DFT results

Au (Fm-3m) / SevenNet-0 (machine-learned potential) / bulk modulus 135 GPa; vs measured: bulk modulus = 167 GPa (fcc, commercial purity)
Be3 Cd3 S1 Se5 (P3m1) / PBEsol / bulk modulus 62 GPa
N1 Ti1, on the lattice of InN / WC / bulk modulus 49 GPa; vs measured: unstrained N1 Ti1 (cubic, Fm-3m): bulk modulus = 325 GPa
Al1 As3 Ga2 (Cm), Cm order with 50% unlike pairs / SevenNet-0 (machine-learned potential) / bulk modulus 61 GPa
Mo1 Te4 W1 (P-6m2) / PBE+D3(BJ) / bulk modulus 48 GPa
GaAlAsSb (P3m1) / PBE / bulk modulus 52 GPa
InGa2AlSb4 (Pmm2) / PBEsol / bulk modulus 50 GPa
Ba1 Pd2 (Fd-3m), on the lattice of CaPd2 / PET-OMat-S (machine-learned potential) / bulk modulus 146 GPa